Simulation summary

GGA-PBEsol run on α-cristobalite SiO2(101) with 4.9 single silanols per nm², band of the antisymmetric Si-C stretch of CH3 bonded to Si (mixed with the rock of CH3 bonded to Si; skeletal bend at Si bonded to two C and two O; one mode per cell) at the reacting site after the step O-H* + SiMe3(OMe) → O-SiMe2(OMe)* + CH4, 1.6 nm² cell (remark: not checked against measurements; the product may have lower forms) finished: out-of-plane IR intensity per cell = 11 km/mol